Calculated properties

PBEsol+D3(BJ) predicts that the Ga_Mg defect in wurtzite magnesium selenide (space group No. 186) (1 out of 24) (remark: doubtful: the moment doesn't fit the electron count, so bands are partly filled on this k-mesh) has a total spin magnetic moment of the cell of 0.747 μB and a highest spin moment of any atom of 0.196 μB.

HISS predicts that a neutral Pd vacancy in Ba2Sr2Pd (space group P4/mmm) (30-atom cell) has a DOS near E_F (about ±0.4 eV) of 0.750 states/eV per atom.

rVV10 gives a neutral I-on-Te antisite in HfTeHI (space group R3m) (28-atom cell, from the pure elements) a defect formation energy of 0.36 eV.

LDA predicts that the (101̄1) face of Zn-Al compound Zn₄Al (space group No. 166) (9.6 Å thick) (remark: doubtful: it includes the strain energy of another functional's geometry) has a surface energy γ of 0.99 J/m².